Calculated properties

1. amorphous InGaZnO4, In atom (bonded to 5 O at 2.02 to 2.35 Å), defect-free, quenched sample 2: LAK on r2SCAN geometries (remark: such values missed their lab check, which had only other elements; a learned potential made the glass; the sign means little, as η is near 1) ¹¹⁵In NMR quadrupolar coupling parameter C_Q -305 MHz